Calculated properties

- Pb₃ZnSe₄ in R3̄m: r²SCAN0 theoretical band gap 1.42 eV